Relaxed structures from a DFT study of interstitial Si at the perfect 60° dislocation in Si (Fd-3m)

They can include metastable forms and reference structures, such as a clean host or a free molecule. Learned potentials proposed many of the starting structures, and made any amorphous part.

The defect in the dipole's cell (Si577), relaxed in r2SCAN:
577
Lattice="18.2425 -18.9558 -1.0481 21.6862 18.9558 0.6063 0 0 15.3992" pbc="T T T"
Si 23.802 -0.406 -0.185
Si 25.943 0.441 -0.182
Si 17.607 -2.759 -0.065
Si 19.833 -16.203 0.011
Si 22.114 -15.411 0.023
Si 20.031 -6.721 0.047
Si 22.237 -5.928 0.043
Si 15.462 -3.597 0.005
Si 22.055 -3.564 -0.042
Si 28.55 -3.538 0.012
Si 24.25 -2.749 -0.037
Si 29.914 -1.708 -0.044
Si 15.561 -15.372 0.069
Si 15.668 -13.037 0.137
Si 22.266 -13.046 0.071
Si 24.534 -12.292 0.11
Si 17.866 -12.227 0.089
Si 17.892 -9.876 0.106
Si 24.56 -9.907 0.105
Si 20.098 -9.08 0.08
Si 13.491 -6.835 0.144
Si 26.766 -6.721 0.11
Si 15.63 -5.95 0.085
Si 11.294 -3.182 0.141
Si 13.534 -9.153 0.175
Si 26.805 -9.121 0.162
Si 29.005 -5.882 0.181
Si 11.335 -9.886 0.342
Si 10.893 -0.933 0.33
Si 9.123 -6.146 0.481
Si 32.054 -2.408 0.471
Si 38.822 -0.421 0.517
Si 32.541 -0.13 0.487
Si 34.733 0.551 0.53
Si 6.91 -6.792 0.603
Si 9.14 -3.86 0.587
Si 35.044 2.85 0.737
Si 4.996 -2.749 0.756
Si 30.809 3.828 0.898
Si 33.024 6.764 0.881
Si 5.444 -0.413 0.969
Si 7.715 0.311 1.037
Si 1.167 0.411 0.976
Si 30.809 6.116 1.002
Si 29.126 0.746 1.136
Si 8.405 2.621 1.133
Si 28.596 9.857 1.138
Si 28.688 3.041 1.299
Si 10.843 3.294 1.341
Si 10.841 5.748 1.295
Si 26.452 6.781 1.316
Si 13.083 9.068 1.314
Si 26.404 9.106 1.298
Si 24.305 13.061 1.349
Si 17.674 5.918 1.433
Si 24.298 5.928 1.392
Si 13.092 6.641 1.359
Si 19.887 6.712 1.431
Si 19.835 9.076 1.403
Si 15.34 9.872 1.378
Si 22.048 9.875 1.377
Si 22.098 12.235 1.398
Si 15.393 12.268 1.38
Si 17.669 13.031 1.419
Si 24.467 15.414 1.42
Si 15.618 2.73 1.494
Si 22.307 2.747 1.537
Si 17.826 3.552 1.513
Si 24.461 3.577 1.47
Si 17.855 15.4 1.474
Si 20.14 16.193 1.481
Si 13.968 -0.455 1.673
Si 20.521 -0.411 1.725
Si 16.106 0.392 1.661
Si 22.698 0.404 1.731
Si 27.165 -0.301 1.766
Si 18.728 -3.568 1.878
Si 14.364 -2.806 1.925
Si 20.906 -2.76 1.865
Si 16.551 -16.225 1.979
Si 18.782 -15.396 1.953
Si 18.936 -13.035 2.006
Si 21.17 -12.24 1.999
Si 21.208 -9.874 2.007
Si 16.791 -9.094 2.038
Si 23.442 -9.091 2.022
Si 16.725 -6.742 2.012
Si 23.388 -6.713 1.983
Si 18.907 -5.927 1.966
Si 25.618 -5.905 2.019
Si 12.357 -3.91 2.045
Si 25.426 -3.526 1.953
Si 27.63 -2.64 2.011
Si 14.584 -12.253 2.072
Si 14.608 -9.919 2.098
Si 27.964 -9.922 2.108
Si 30.217 -6.615 2.138
Si 12.428 -6.192 2.122
Si 32.52 -5.867 2.247
Si 10.232 -9.168 2.305
Si 31.275 0.713 2.28
Si 10.223 -6.867 2.366
Si 32.778 -3.491 2.395
Si 35.085 -2.745 2.399
Si 8.123 -2.953 2.546
Si 35.574 -0.404 2.465
Si 37.829 0.39 2.476
Si 5.864 -5.969 2.551
Si 5.939 -3.642 2.648
Si 33.982 3.634 2.683
Si 10.845 -0.899 2.774
Si 31.774 2.953 2.775
Si 34.062 5.959 2.782
Si 2.207 -0.4 2.903
Si 4.492 0.404 2.939
Si 8.569 -0.671 2.957
Si 4.963 2.741 2.996
Si 29.718 6.818 2.974
Si 29.694 9.121 3.035
Si 7.306 3.464 3.061
Si 7.419 5.855 3.093
Si 27.563 6.001 3.219
Si 9.708 6.6 3.197
Si 11.958 9.906 3.221
Si 25.314 9.917 3.217
Si 12.148 2.629 3.321
Si 27.673 3.663 3.323
Si 14.284 5.884 3.305
Si 16.518 6.7 3.345
Si 23.192 6.723 3.316
Si 16.48 9.081 3.312
Si 23.137 9.078 3.294
Si 18.72 9.865 3.328
Si 18.776 12.234 3.341
Si 25.347 12.247 3.257
Si 21.019 13.03 3.335
Si 25.561 2.79 3.413
Si 14.393 3.5 3.382
Si 21.173 3.559 3.443
Si 21.006 5.918 3.361
Si 21.207 15.391 3.397
Si 23.448 16.218 3.375
Si 12.684 0.309 3.501
Si 18.988 2.753 3.46
Si 17.21 -0.419 3.629
Si 19.372 0.405 3.622
Si 23.904 -0.393 3.68
Si 26.074 0.481 3.691
Si 22.055 -3.559 3.819
Si 17.615 -2.763 3.793
Si 24.256 -2.745 3.847
Si 19.844 -16.194 3.868
Si 15.486 -15.424 3.908
Si 22.12 -15.393 3.875
Si 22.277 -13.028 3.922
Si 17.844 -12.25 3.938
Si 20.091 -9.087 3.93
Si 20.031 -6.723 3.896
Si 15.63 -5.954 3.941
Si 22.24 -5.925 3.896
Si 15.472 -3.599 3.851
Si 29.062 -3.319 3.94
Si 11.214 -3.001 3.853
Si 15.636 -13.072 3.977
Si 24.547 -12.266 3.959
Si 17.882 -9.89 3.956
Si 24.586 -9.874 3.955
Si 26.841 -9.076 4.014
Si 13.504 -6.871 4.05
Si 26.822 -6.652 3.965
Si 29.074 -5.762 4.029
Si 13.539 -9.18 4.056
Si 11.334 -9.901 4.2
Si 31.52 -2.629 4.208
Si 32.115 -0.302 4.227
Si 9.131 -6.1 4.318
Si 34.449 0.421 4.342
Si 6.919 -6.763 4.444
Si 9.132 -3.801 4.409
Si 38.849 -0.425 4.387
Si 5.021 -2.751 4.623
Si 34.945 2.747 4.572
Si 33.017 6.749 4.742
Si 1.167 0.42 4.83
Si 30.811 3.787 4.778
Si 5.547 -0.426 4.861
Si 30.804 6.084 4.865
Si 7.888 0.289 4.976
Si 8.439 2.626 4.994
Si 28.598 9.883 4.982
Si 26.435 6.829 5.11
Si 26.398 9.144 5.117
Si 10.859 3.302 5.2
Si 10.848 5.752 5.15
Si 24.297 5.938 5.236
Si 13.097 6.642 5.211
Si 13.086 9.067 5.167
Si 15.343 9.87 5.23
Si 22.049 9.876 5.227
Si 15.391 12.264 5.232
Si 24.312 13.055 5.208
Si 15.607 2.732 5.34
Si 28.725 2.966 5.305
Si 24.45 3.584 5.324
Si 17.67 5.916 5.285
Si 19.885 6.71 5.283
Si 19.835 9.075 5.254
Si 22.1 12.236 5.251
Si 17.673 13.025 5.271
Si 24.482 15.411 5.284
Si 20.167 16.189 5.348
Si 22.299 2.755 5.38
Si 17.822 3.548 5.363
Si 17.9 15.388 5.354
Si 13.835 -0.498 5.495
Si 15.999 0.383 5.495
Si 22.701 0.412 5.548
Si 20.536 -0.409 5.556
Si 18.731 -3.571 5.734
Si 20.907 -2.759 5.72
Si 27.244 -0.319 5.679
Si 16.523 -16.228 5.818
Si 18.765 -15.4 5.799
Si 21.168 -12.24 5.849
Si 23.402 -6.704 5.832
Si 18.914 -5.929 5.817
Si 12.28 -3.739 5.806
Si 25.521 -3.507 5.779
Si 14.361 -2.808 5.759
Si 27.777 -2.64 5.833
Si 18.929 -13.04 5.854
Si 14.595 -12.273 5.926
Si 21.211 -9.872 5.856
Si 16.794 -9.095 5.888
Si 23.449 -9.084 5.871
Si 16.733 -6.741 5.862
Si 12.378 -6.063 5.937
Si 25.636 -5.889 5.869
Si 14.624 -9.949 5.957
Si 27.971 -9.911 5.959
Si 30.222 -6.604 5.984
Si 10.235 -9.144 6.147
Si 32.514 -5.861 6.099
Si 32.642 -3.471 6.148
Si 10.214 -6.842 6.206
Si 35 -2.748 6.202
Si 31.387 0.657 6.231
Si 35.49 -0.413 6.265
Si 37.776 0.39 6.297
Si 5.882 -5.964 6.407
Si 8.188 -2.952 6.419
Si 29.103 0.872 6.402
Si 5.988 -3.634 6.512
Si 34.009 3.628 6.541
Si 31.823 2.939 6.641
Si 34.075 5.954 6.634
Si 2.194 -0.398 6.739
Si 4.457 0.416 6.752
Si 4.966 2.748 6.839
Si 29.708 6.847 6.814
Si 8.775 -0.728 6.914
Si 7.309 3.482 6.902
Si 7.422 5.869 6.938
Si 29.698 9.146 6.876
Si 27.504 6.163 7.047
Si 9.709 6.61 7.046
Si 27.578 3.88 7.111
Si 23.142 9.08 7.145
Si 11.959 9.915 7.07
Si 25.329 9.898 7.076
Si 25.365 12.236 7.111
Si 12.152 2.598 7.18
Si 14.391 3.49 7.237
Si 14.281 5.876 7.159
Si 21.012 5.918 7.212
Si 16.515 6.696 7.198
Si 23.199 6.728 7.166
Si 16.477 9.077 7.165
Si 18.718 9.861 7.181
Si 18.771 12.228 7.196
Si 21.014 13.024 7.187
Si 23.442 16.219 7.226
Si 18.989 2.755 7.309
Si 25.56 2.792 7.251
Si 21.175 3.558 7.295
Si 21.21 15.383 7.26
Si 17.206 -0.413 7.442
Si 12.749 0.283 7.425
Si 19.381 0.407 7.449
Si 23.815 -0.399 7.512
Si 25.958 0.443 7.509
Si 17.592 -2.758 7.629
Si 19.836 -16.201 7.711
Si 22.119 -15.402 7.723
Si 20.034 -6.722 7.746
Si 22.244 -5.924 7.742
Si 15.45 -3.596 7.702
Si 22.084 -3.559 7.654
Si 24.295 -2.738 7.667
Si 15.493 -15.429 7.768
Si 15.639 -13.079 7.836
Si 22.277 -13.033 7.771
Si 24.55 -12.268 7.81
Si 17.844 -12.249 7.789
Si 17.884 -9.89 7.805
Si 24.589 -9.873 7.806
Si 20.094 -9.085 7.779
Si 13.489 -6.833 7.843
Si 26.832 -6.644 7.816
Si 15.627 -5.948 7.784
Si 29.082 -3.298 7.831
Si 11.294 -3.18 7.841
Si 13.533 -9.15 7.874
Si 26.844 -9.07 7.864
Si 29.086 -5.751 7.884
Si 11.335 -9.88 8.042
Si 10.894 -0.932 8.031
Si 31.534 -2.624 8.073
Si 9.123 -6.142 8.181
Si 38.815 -0.423 8.22
Si 32.239 -0.317 8.159
Si 34.518 0.403 8.225
Si 6.911 -6.788 8.304
Si 9.14 -3.857 8.287
Si 34.961 2.738 8.431
Si 5.006 -2.751 8.457
Si 30.8 3.843 8.596
Si 33.024 6.771 8.579
Si 5.453 -0.415 8.669
Si 7.722 0.311 8.737
Si 1.165 0.411 8.678
Si 30.81 6.128 8.699
Si 8.41 2.621 8.832
Si 28.595 9.862 8.84
Si 29.053 0.909 8.853
Si 28.642 3.159 9.017
Si 10.845 3.295 9.041
Si 10.843 5.749 8.995
Si 26.437 6.813 9.023
Si 13.084 9.07 9.016
Si 26.396 9.13 9.001
Si 24.308 13.055 9.05
Si 17.673 5.921 9.135
Si 24.295 5.934 9.092
Si 13.094 6.643 9.06
Si 19.888 6.712 9.131
Si 19.836 9.075 9.104
Si 15.339 9.874 9.081
Si 22.05 9.873 9.078
Si 22.099 12.232 9.099
Si 15.384 12.271 9.086
Si 17.662 13.029 9.122
Si 24.48 15.407 9.122
Si 15.619 2.731 9.194
Si 22.303 2.752 9.235
Si 17.826 3.555 9.214
Si 24.456 3.582 9.171
Si 17.832 15.397 9.18
Si 20.127 16.191 9.185
Si 13.969 -0.453 9.373
Si 20.522 -0.407 9.419
Si 16.105 0.394 9.36
Si 22.701 0.411 9.425
Si 20.887 -2.759 9.538
Si 27.181 -0.287 9.46
Si 18.77 -15.398 9.646
Si 18.715 -3.569 9.561
Si 25.512 -3.497 9.625
Si 14.362 -2.805 9.624
Si 16.534 -16.233 9.671
Si 18.932 -13.038 9.701
Si 21.169 -12.238 9.695
Si 21.213 -9.87 9.703
Si 16.787 -9.097 9.734
Si 23.449 -9.08 9.719
Si 16.722 -6.745 9.708
Si 23.403 -6.701 9.678
Si 18.903 -5.928 9.659
Si 25.635 -5.881 9.713
Si 12.355 -3.909 9.746
Si 27.759 -2.606 9.691
Si 14.577 -12.259 9.767
Si 14.605 -9.924 9.794
Si 27.969 -9.918 9.808
Si 30.217 -6.61 9.839
Si 12.428 -6.191 9.821
Si 10.231 -9.162 10.004
Si 32.507 -5.862 9.962
Si 32.618 -3.474 10.025
Si 31.179 0.721 9.98
Si 10.224 -6.863 10.066
Si 34.986 -2.75 10.067
Si 35.515 -0.422 10.147
Si 8.127 -2.953 10.249
Si 37.788 0.385 10.16
Si 5.865 -5.97 10.253
Si 5.944 -3.643 10.351
Si 33.967 3.621 10.369
Si 10.848 -0.9 10.476
Si 31.764 2.945 10.463
Si 34.058 5.949 10.474
Si 2.216 -0.402 10.596
Si 4.498 0.404 10.635
Si 8.572 -0.671 10.658
Si 4.967 2.742 10.693
Si 29.716 6.824 10.675
Si 29.695 9.126 10.736
Si 7.309 3.466 10.758
Si 7.423 5.857 10.791
Si 27.548 6.045 10.927
Si 9.709 6.603 10.895
Si 11.956 9.91 10.922
Si 25.313 9.92 10.928
Si 12.15 2.628 11.021
Si 27.65 3.725 11.046
Si 14.285 5.883 11.005
Si 16.518 6.703 11.048
Si 23.192 6.723 11.019
Si 16.477 9.086 11.017
Si 23.138 9.077 10.996
Si 18.72 9.865 11.029
Si 18.771 12.233 11.043
Si 25.348 12.248 10.962
Si 21.017 13.028 11.034
Si 25.56 2.799 11.112
Si 14.395 3.5 11.083
Si 21.172 3.56 11.144
Si 21.006 5.918 11.063
Si 21.211 15.388 11.088
Si 23.453 16.215 11.069
Si 12.686 0.309 11.202
Si 18.988 2.754 11.159
Si 17.211 -0.42 11.326
Si 19.373 0.406 11.318
Si 23.904 -0.383 11.372
Si 26.083 0.49 11.389
Si 15.472 -3.6 11.548
Si 22.024 -3.561 11.474
Si 17.615 -2.764 11.487
Si 24.21 -2.743 11.468
Si 19.841 -16.195 11.556
Si 15.483 -15.424 11.602
Si 22.118 -15.395 11.568
Si 22.275 -13.03 11.617
Si 17.842 -12.251 11.634
Si 20.089 -9.089 11.625
Si 20.026 -6.725 11.589
Si 15.629 -5.955 11.639
Si 22.233 -5.927 11.583
Si 11.217 -3 11.556
Si 15.634 -13.071 11.672
Si 24.546 -12.268 11.655
Si 17.88 -9.891 11.652
Si 24.583 -9.877 11.652
Si 26.837 -9.079 11.712
Si 13.504 -6.873 11.748
Si 26.814 -6.656 11.662
Si 29.062 -5.761 11.73
Si 29.017 -3.317 11.693
Si 13.538 -9.183 11.752
Si 11.332 -9.906 11.895
Si 31.476 -2.607 11.944
Si 32.079 -0.278 11.931
Si 9.133 -6.099 12.019
Si 34.429 0.428 12.037
Si 6.921 -6.764 12.147
Si 9.135 -3.8 12.113
Si 38.846 -0.426 12.059
Si 5.022 -2.751 12.322
Si 34.942 2.751 12.261
Si 33.012 6.743 12.433
Si 1.165 0.419 12.512
Si 30.796 3.772 12.468
Si 5.547 -0.426 12.559
Si 30.8 6.072 12.559
Si 7.888 0.289 12.675
Si 8.439 2.625 12.692
Si 28.599 9.883 12.685
Si 10.848 5.751 12.848
Si 26.436 6.833 12.834
Si 26.399 9.147 12.831
Si 28.728 2.879 12.944
Si 10.859 3.301 12.899
Si 24.298 5.937 12.939
Si 13.097 6.642 12.91
Si 13.085 9.067 12.865
Si 15.338 9.881 12.936
Si 22.049 9.875 12.929
Si 15.38 12.281 12.947
Si 24.312 13.056 12.911
Si 15.608 2.73 13.041
Si 24.45 3.582 13.027
Si 17.671 5.915 12.985
Si 19.885 6.709 12.984
Si 19.835 9.075 12.955
Si 22.1 12.236 12.95
Si 17.666 13.029 12.972
Si 17.873 15.394 13.01
Si 24.482 15.411 12.983
Si 20.151 16.19 13.021
Si 22.299 2.755 13.082
Si 17.823 3.546 13.064
Si 13.837 -0.501 13.196
Si 16.002 0.38 13.195
Si 22.7 0.412 13.246
Si 20.536 -0.41 13.252
Si 18.734 -3.57 13.426
Si 25.336 -3.553 13.403
Si 20.909 -2.76 13.404
Si 27.2 -0.352 13.39
Si 16.537 -16.219 13.508
Si 18.773 -15.399 13.491
Si 18.929 -13.04 13.55
Si 21.165 -12.247 13.545
Si 23.372 -6.729 13.525
Si 18.915 -5.928 13.513
Si 12.285 -3.742 13.508
Si 14.367 -2.81 13.461
Si 27.511 -2.711 13.451
Si 14.603 -12.265 13.623
Si 21.199 -9.882 13.552
Si 16.797 -9.091 13.586
Si 23.432 -9.104 13.567
Si 16.735 -6.738 13.559
Si 12.379 -6.067 13.638
Si 25.594 -5.922 13.555
Si 14.627 -9.943 13.654
Si 27.965 -9.918 13.657
Si 30.212 -6.61 13.68
Si 10.234 -9.152 13.845
Si 32.503 -5.831 13.822
Si 32.712 -3.428 13.834
Si 10.215 -6.848 13.905
Si 35.051 -2.726 13.884
Si 35.532 -0.387 13.942
Si 37.807 0.396 13.978
Si 31.45 0.673 13.972
Si 5.882 -5.964 14.108
Si 8.186 -2.952 14.12
Si 29.136 0.756 14.091
Si 5.985 -3.633 14.213
Si 34.028 3.646 14.233
Si 31.84 2.964 14.333
Si 34.081 5.967 14.327
Si 2.187 -0.396 14.429
Si 4.452 0.415 14.446
Si 4.961 2.747 14.535
Si 29.709 6.832 14.512
Si 8.772 -0.728 14.615
Si 7.306 3.479 14.599
Si 7.418 5.865 14.636
Si 29.698 9.134 14.576
Si 27.521 6.102 14.745
Si 9.707 6.606 14.743
Si 27.622 3.804 14.793
Si 23.143 9.079 14.846
Si 11.958 9.911 14.767
Si 25.33 9.898 14.785
Si 25.364 12.237 14.816
Si 12.151 2.597 14.879
Si 14.39 3.489 14.936
Si 14.281 5.875 14.858
Si 21.013 5.916 14.913
Si 16.514 6.695 14.896
Si 23.2 6.726 14.868
Si 16.477 9.076 14.863
Si 18.717 9.862 14.879
Si 18.772 12.231 14.891
Si 21.013 13.027 14.884
Si 21.197 15.387 14.942
Si 23.432 16.222 14.916
Si 18.991 2.752 15.01
Si 25.567 2.787 14.951
Si 21.176 3.556 14.997
Si 17.209 -0.416 15.143
Si 12.749 0.282 15.124
Si 19.384 0.403 15.15
